PBE+D3(BJ) run on rhombohedral GaInSSe in R3m, No. 160 finished: elastic stiffness coefficient c13 = 13.38 GPa, elastic stiffness coefficient c33 = 36.31 GPa, elastic stiffness coefficient c44 = 9.69 GPa, VRH Poisson's ratio = 0.266
GGA-PBE run on Ga3Al2PAs4 in R3m finished: elastic stiffness coefficient c13 = 30.73 GPa, elastic stiffness coefficient c33 = 137.2 GPa, elastic stiffness coefficient c44 = 36.89 GPa
GGA-PBEsol run on trigonal tantalum molybdenum nitride TaMoN2 in P-3m1, No. 164 finished: elastic stiffness coefficient c13 = 207.7 GPa, elastic stiffness coefficient c33 = 823.6 GPa, elastic stiffness coefficient c44 = 288.1 GPa
GGA-PBEsol run on hexagonal magnesium indium titanium nitride MgIn2TiN4 in P-6m2, No. 187 finished: elastic stiffness coefficient c13 = 92.35 GPa, elastic stiffness coefficient c33 = 192.7 GPa, elastic stiffness coefficient c44 = 82.94 GPa, VRH Poisson's ratio = 0.351, longitudinal wave velocity of the polycrystalline aggregate = 6.236 km s⁻¹, transverse elastic wave velocity in the polycrystal = 2.988 km s⁻¹